{"formula": "clean nickel (111) surface", "case": "ordered monolayer of the carboxylic acid C13H10O2 (R-COOH → RCOO* + ½ H2, R = biphenyl-4-yl), molecular coverage 3.85 nm⁻², 2 per periodic cell", "xc": "BEEF-vdW on rev-vdW-DF2 geometries", "remark": "not checked against measurements", "reaction energy per molecule (from the uncoated surface and the gas, negative if favourable) [eV]": -1.17, "work function of the uncoated surface [eV]": 5.28}
{"formula": "adsorbate-free θ-phase TaN(0001) with Ta as the top layer", "case": "ordered monolayer of the amine C4H11N (R-NH2 → RNH2*, R = butyl), molecular coverage 4.48 nm⁻², 1 per periodic cell", "xc": "BEEF-vdW on rev-vdW-DF2 geometries", "remark": "not checked against measurements; the uncoated surface has a lower, rebuilt form", "reaction energy per molecule (from the uncoated surface and the gas, negative if favourable) [eV]": -1.08}
{"formula": "bare GaN(10-10)", "case": "ordered monolayer of the thiol C6H5F9S (R-SH → RS* + H*, R = 1H,1H,2H,2H-perfluorohexyl, H* on a surface anion), 2.43 molecules per nm², 2 per cell", "xc": "r2SCAN+rVV10 on rev-vdW-DF2 geometries", "remark": "not checked against measurements", "reaction energy per molecule (from the uncoated surface and the gas, negative if favourable) [eV]": -3.38}
{"formula": "bare hexagonal La2O3(0001)", "case": "ordered monolayer of the carboxylic acid C5H10O2 (R-COOH → RCOO* + H*, R = butyl, H* on a surface anion), 2.99 molecules per nm², 2 per cell", "xc": "BEEF-vdW on rev-vdW-DF2 geometries", "remark": "not checked against measurements; includes a rearrangement of the surface", "reaction energy per molecule (from the uncoated surface and the gas, negative if favourable) [eV]": -1.80}
{"formula": "bare Co(0001)", "case": "ordered monolayer of the phosphonic acid C11H26NO3P (R-PO(OH)2 → RPO3H* + ½ H2, R = 11-aminoundecyl), 3.17 molecules per nm², 1 per cell", "xc": "optB88-vdW on rev-vdW-DF2 geometries", "remark": "not checked against measurements", "reaction energy per molecule (from the uncoated surface and the gas, negative if favourable) [eV]": -3.12}
{"formula": "clean tantalum (110) surface", "case": "ordered monolayer of the amine C8H19N (R-NH2 → RNH2*, R = octyl), molecular coverage 3.72 nm⁻², 2 per periodic cell", "xc": "optB88-vdW on rev-vdW-DF2 geometries", "remark": "not checked against measurements", "reaction energy per molecule (from the uncoated surface and the gas, negative if favourable) [eV]": -1.89}
{"formula": "bare ZrN(100)", "case": "ordered monolayer of the phosphonic acid C4H11O3P (R-PO(OH)2 → RPO3H* + ½ H2, R = butyl), 3.18 molecules per nm², 1 per cell", "xc": "rev-vdW-DF2", "remark": "not checked against measurements", "reaction energy per molecule (from the uncoated surface and the gas, negative if favourable) [eV]": -4.15, "reaction energy per area (from the uncoated surface and the gas, negative if favourable) [eV/nm²]": -13.2, "work function of the uncoated surface [eV]": 2.73}
{"formula": "bare rutile TiO2(110)", "case": "ordered monolayer of the phosphonic acid C11H25O3P (R-PO(OH)2 → RPO3H* + H*, R = undecyl, H* on a surface anion), 3.49 molecules per nm², 2 per cell", "xc": "r2SCAN+rVV10 on rev-vdW-DF2 geometries", "remark": "not checked against measurements; sensitive to the slab's thickness; protons moved, so the layer isn't quite the equation's product", "reaction energy per molecule (from the uncoated surface and the gas, negative if favourable) [eV]": -3.45}
{"formula": "bare Nb(110)", "case": "ordered monolayer of the carboxylic acid C11H5F17O2 (R-COOH → RCOO* + ½ H2, R = 1H,1H,2H,2H-perfluorodecyl), 2.61 molecules per nm², 1 per cell", "xc": "optB88-vdW on rev-vdW-DF2 geometries", "remark": "not checked against measurements; a carboxylate has bent over, and binds through its carbon too", "reaction energy per molecule (from the uncoated surface and the gas, negative if favourable) [eV]": -4.27}
{"formula": "clean iridium (111) surface", "case": "ordered monolayer of the alkyne C12H5F17 (R-C≡CH → RCC* + ½ H2, R = 1H,1H,2H,2H-perfluorodecyl), molecular coverage 3.14 nm⁻², 2 per periodic cell", "xc": "r2SCAN+rVV10 on rev-vdW-DF2 geometries", "remark": "not checked against measurements; a thicker slab probably binds a little more strongly", "reaction energy per molecule (from the uncoated surface and the gas, negative if favourable) [eV]": -2.90}
{"formula": "uncoated wurtzite-phase ZnO (10-10)", "case": "ordered monolayer of the carboxylic acid C19H38O2 (R-COOH → RCOO* + H*, R = octadecyl, H* on a surface anion), molecular coverage 4.47 nm⁻², 3 per periodic cell", "xc": "rev-vdW-DF2", "remark": "not checked against measurements", "reaction energy per molecule (from the uncoated surface and the gas, negative if favourable) [eV]": -3.41, "reaction energy per area (from the uncoated surface and the gas, negative if favourable) [eV/nm²]": -15.3}
{"formula": "bare AlN(10-10)", "case": "ordered monolayer of the alcohol C8H18O (R-OH → RO* + H*, R = octyl, H* on a surface anion), 3.24 molecules per nm², 1 per cell", "xc": "r2SCAN+rVV10 on rev-vdW-DF2 geometries", "remark": "not checked against measurements", "reaction energy per molecule (from the uncoated surface and the gas, negative if favourable) [eV]": -3.92}
{"formula": "clean rutile SnO2(110)", "case": "ordered monolayer of the phosphonic acid C10H6F17O3P (R-PO(OH)2 → RPO3H* + H*, R = 1H,1H,2H,2H-perfluorodecyl, H* on a surface anion), molecular coverage 2.33 nm⁻², 1 per periodic cell", "xc": "rev-vdW-DF2", "remark": "not checked against measurements; sensitive to the slab's thickness; protons moved, so the layer isn't quite the equation's product", "reaction energy per molecule (from the uncoated surface and the gas, negative if favourable) [eV]": -4.36, "reaction energy per area (from the uncoated surface and the gas, negative if favourable) [eV/nm²]": -10.2}
{"formula": "bare tetragonal SrTiO3(001), TiO2-ended", "case": "ordered monolayer of the phosphonic acid C10H6F17O3P (R-PO(OH)2 → RPO3H* + H*, R = 1H,1H,2H,2H-perfluorodecyl, H* on a surface anion), molecular coverage 3.3 nm⁻², 1 per periodic cell", "xc": "BEEF-vdW on rev-vdW-DF2 geometries", "remark": "not checked against measurements", "reaction energy per molecule (from the uncoated surface and the gas, negative if favourable) [eV]": -3.44}
{"formula": "clean rhodium (111) surface", "case": "ordered monolayer of the phosphonic acid C10H6F17O3P (R-PO(OH)2 → RPO3* + H2, R = 1H,1H,2H,2H-perfluorodecyl), molecular coverage 2.3 nm⁻², 1 per periodic cell", "xc": "r2SCAN+rVV10 on rev-vdW-DF2 geometries", "remark": "not checked against measurements", "reaction energy per molecule (from the uncoated surface and the gas, negative if favourable) [eV]": -1.76, "work function of the uncoated surface [eV]": 5.24}
{"formula": "clean silver (111) surface", "case": "ordered monolayer of the thiol C11H22S (R-SH → RS* + ½ H2, R = undec-10-enyl), molecular coverage 5.56 nm⁻², 2 per periodic cell", "xc": "rev-vdW-DF2", "remark": "not checked against measurements; without the metal adatoms that real thiolates bind", "reaction energy per molecule (from the uncoated surface and the gas, negative if favourable) [eV]": -1.42, "reaction energy per area (from the uncoated surface and the gas, negative if favourable) [eV/nm²]": -7.9}
{"formula": "clean monoclinic WO3(001)", "case": "ordered monolayer of the carboxylic acid C12H22O2 (R-COOH → RCOO* + H*, R = undec-10-enyl, H* on a surface anion), molecular coverage 1.84 nm⁻², 1 per periodic cell", "xc": "rev-vdW-DF2", "remark": "not checked against measurements; protons moved, so the layer isn't quite the equation's product", "reaction energy per molecule (from the uncoated surface and the gas, negative if favourable) [eV]": -1.98, "reaction energy per area (from the uncoated surface and the gas, negative if favourable) [eV/nm²]": -3.7}
{"formula": "clean RuAl(110)", "case": "ordered monolayer of the phosphonic acid C10H6F17O3P (R-PO(OH)2 → RPO3H* + ½ H2, R = 1H,1H,2H,2H-perfluorodecyl), molecular coverage 2.28 nm⁻², 2 per periodic cell", "xc": "optB88-vdW on rev-vdW-DF2 geometries", "remark": "not checked against measurements; r2SCAN+rVV10's magnetism here may be an artefact", "reaction energy per molecule (from the uncoated surface and the gas, negative if favourable) [eV]": -2.93}
{"formula": "bare TiN(100)", "case": "ordered monolayer of the alkyne C20H38 (R-C≡CH → RCC* + ½ H2, R = octadecyl), 3.74 molecules per nm², 1 per cell", "xc": "BEEF-vdW on rev-vdW-DF2 geometries", "remark": "not checked against measurements", "reaction energy per molecule (from the uncoated surface and the gas, negative if favourable) [eV]": -1.37, "work function of the uncoated surface [eV]": 3.15}
{"formula": "bare Al(111)", "case": "ordered monolayer of the alkyne C10H18 (R-C≡CH → RCC* + ½ H2, R = octyl), 3.63 molecules per nm², 1 per cell", "xc": "BEEF-vdW on rev-vdW-DF2 geometries", "remark": "not checked against measurements; a thicker slab binds a little more weakly", "reaction energy per molecule (from the uncoated surface and the gas, negative if favourable) [eV]": -0.91}
{"formula": "(0001) face of α-quartz (SiO2) carrying 9.7 geminal silanol groups per square nanometre", "case": "ordered monolayer of the aminosilane C10H16F9NSi (O-H* + R-SiMe2(NMe2) → O-SiMe2R* + HNMe2, R = 1H,1H,2H,2H-perfluorohexyl), molecular coverage 1.95 nm⁻², 2 per periodic cell", "xc": "BEEF-vdW on rev-vdW-DF2 geometries", "remark": "not checked against measurements", "reaction energy per molecule (from the uncoated surface and the gas, negative if favourable) [eV]": -0.96}
{"formula": "clean rhenium (0001) surface", "case": "ordered monolayer of the phosphonic acid C6H7O3P (R-PO(OH)2 → RPO3H* + ½ H2, R = phenyl), molecular coverage 4.36 nm⁻², 2 per periodic cell", "xc": "optB88-vdW on rev-vdW-DF2 geometries", "remark": "not checked against measurements", "reaction energy per molecule (from the uncoated surface and the gas, negative if favourable) [eV]": -2.82}
{"formula": "clean NiAl(110)", "case": "ordered monolayer of the carboxylic acid C7H5F9O2 (R-COOH → RCOO* + ½ H2, R = 1H,1H,2H,2H-perfluorohexyl), molecular coverage 2.47 nm⁻², 2 per periodic cell", "xc": "rev-vdW-DF2", "remark": "not checked against measurements", "reaction energy per molecule (from the uncoated surface and the gas, negative if favourable) [eV]": -1.86, "reaction energy per area (from the uncoated surface and the gas, negative if favourable) [eV/nm²]": -4.6, "work function of the uncoated surface [eV]": 4.89}
{"formula": "4H-polytype SiC(0001) with every topmost Si atom bearing one OH", "case": "ordered monolayer of the silanetriol C6H7F9O3Si (O-H* + R-Si(OH)3 → O-Si(OH)2R* + H2O, R = 1H,1H,2H,2H-perfluorohexyl), molecular coverage 2.44 nm⁻², 1 per periodic cell", "xc": "r2SCAN+rVV10 on rev-vdW-DF2 geometries", "remark": "not checked against measurements; on the hexagonally stacked one of this polytype's two terraces; the silanes aren't cross-linked", "reaction energy per molecule (from the uncoated surface and the gas, negative if favourable) [eV]": -1.11}
{"formula": "bare Cu(100)", "case": "ordered monolayer of the alcohol C10H5F17O (R-OH → RO* + ½ H2, R = 1H,1H,2H,2H-perfluorodecyl), 2.25 molecules per nm², 1 per cell", "xc": "rev-vdW-DF2", "remark": "not checked against measurements", "reaction energy per molecule (from the uncoated surface and the gas, negative if favourable) [eV]": -1.04, "reaction energy per area (from the uncoated surface and the gas, negative if favourable) [eV/nm²]": -2.3, "work function of the uncoated surface [eV]": 4.81}
{"formula": "clean palladium (111) surface", "case": "ordered monolayer of the thiol C6H6S (R-SH → RS* + ½ H2, R = phenyl), molecular coverage 4.36 nm⁻², 2 per periodic cell", "xc": "BEEF-vdW on rev-vdW-DF2 geometries", "remark": "not checked against measurements; r2SCAN+rVV10's magnetism here may be an artefact", "reaction energy per molecule (from the uncoated surface and the gas, negative if favourable) [eV]": -1.06, "work function of the uncoated surface [eV]": 5.47}
{"formula": "bare Ru(0001)", "case": "ordered monolayer of the carboxylic acid C7H5F9O2 (R-COOH → RCOO* + ½ H2, R = 1H,1H,2H,2H-perfluorohexyl), 2.27 molecules per nm², 1 per cell", "xc": "r2SCAN+rVV10 on rev-vdW-DF2 geometries", "remark": "not checked against measurements", "reaction energy per molecule (from the uncoated surface and the gas, negative if favourable) [eV]": -1.91, "work function of the uncoated surface [eV]": 5.16}
{"formula": "bare Ti(0001)", "case": "ordered monolayer of the carboxylic acid C9H18O2 (R-COOH → RCOO* + ½ H2, R = octyl), 4.49 molecules per nm², 1 per cell", "xc": "rev-vdW-DF2", "remark": "not checked against measurements; r2SCAN+rVV10's magnetism here may be an artefact; a carboxylate has bent over, and binds through its carbon too; without spin, though the layer may be magnetic", "reaction energy per molecule (from the uncoated surface and the gas, negative if favourable) [eV]": -5.49, "reaction energy per area (from the uncoated surface and the gas, negative if favourable) [eV/nm²]": -24.7}
{"formula": "clean platinum (111) surface", "case": "ordered monolayer of the thiol C11H25NS (R-SH → RS* + ½ H2, R = 11-aminoundecyl), molecular coverage 4.28 nm⁻², 2 per periodic cell", "xc": "rev-vdW-DF2", "remark": "not checked against measurements", "reaction energy per molecule (from the uncoated surface and the gas, negative if favourable) [eV]": -2.49, "reaction energy per area (from the uncoated surface and the gas, negative if favourable) [eV/nm²]": -10.7, "work function of the uncoated surface [eV]": 5.99}
{"formula": "clean molybdenum (110) surface", "case": "ordered monolayer of the sulfonic acid C10H5F17O3S (R-SO3H → RSO3* + ½ H2, R = 1H,1H,2H,2H-perfluorodecyl), molecular coverage 2.38 nm⁻², 1 per periodic cell", "xc": "rev-vdW-DF2", "remark": "not checked against measurements", "reaction energy per molecule (from the uncoated surface and the gas, negative if favourable) [eV]": -3.06, "reaction energy per area (from the uncoated surface and the gas, negative if favourable) [eV/nm²]": -7.3, "work function of the uncoated surface [eV]": 4.83}
{"formula": "tetragonal W2N of β-Mo2N type, bare (001) surface", "case": "ordered monolayer of the carboxylic acid C9H18O2 (R-COOH → RCOO* + ½ H2, R = octyl), molecular coverage 3.64 nm⁻², 2 per periodic cell", "xc": "rev-vdW-DF2", "remark": "not checked against measurements; the uncoated surface has a lower, rebuilt form", "reaction energy per molecule (from the uncoated surface and the gas, negative if favourable) [eV]": -3.31, "reaction energy per area (from the uncoated surface and the gas, negative if favourable) [eV/nm²]": -12.1}
{"formula": "clean monoclinic HfO2(-111)", "case": "ordered monolayer of the carboxylic acid C7HF5O2 (R-COOH → RCOO* + H*, R = pentafluorophenyl, H* on a surface anion), molecular coverage 2.29 nm⁻², 1 per periodic cell", "xc": "rev-vdW-DF2", "remark": "not checked against measurements", "reaction energy per molecule (from the uncoated surface and the gas, negative if favourable) [eV]": -2.87, "reaction energy per area (from the uncoated surface and the gas, negative if favourable) [eV/nm²]": -6.6}